Calculated properties

Ir<sub>3</sub>Ni<sub>3</sub>Cd<sub>8</sub> (C2/m), (010) plane strained biaxially by +0.8% by SevenNet-0 (machine-learned potential) -> cell volume per atom 17.8 Å^3/atom
α-gadolinium dicarbide by GGA-PBEsol (remark: not the ground state) -> calculated energy band gap 0.00 eV